Computed values

When interstitial H in amorphous Sn-Zn oxide (Sn:Zn = 1:1) is calculated with HSE06 (relaxed in HSE06) (remark: a learned potential made the glass; not checked against measurements; some of its traps are shallow in r2SCAN, and may ionise in a larger cell), the standard deviation among sites of the energy of the hydroxyl form with two neighbouring trapped electrons minus that of the hydride form in the -1 charge state is 0.31 eV.